Simulation summary

Q: What does MACE-MPA-0 (machine-learned potential) give for the (010) surface of Sc2WBiO8 [Cmmm] (6.9 Å film)?
A: The γ_surf is 0.4 J/m^2.